La2AuCu (space group Pm) | PET-OMat-S (machine-learned potential) | formation energy per atom -0.50 eV per atom
Sn2Pb3Se2Te3 (space group R3m), -1.6% uniaxial strain along [1-100] | r²SCAN | V/N 31.4 Å^3/atom
Fr2Cs3NaH6 (space group Cm) | r²SCAN | electron effective mass m* 0.45 m₀
Ta2GaB (space group P63/mmc) | HISS+SOC | computed band gap E_g 0.00 eV